DFT results

[r²SCAN+rVV10] MgCdSi2Sb2As2 (space group No. 5) (remark: doubtful: it includes the strain energy of another functional's geometry): energy of mixing ΔE_mix (reference states: MgCdSi2As4 and MgCdSi2Sb4, both in space group I-4) = 26.18 meV atom⁻¹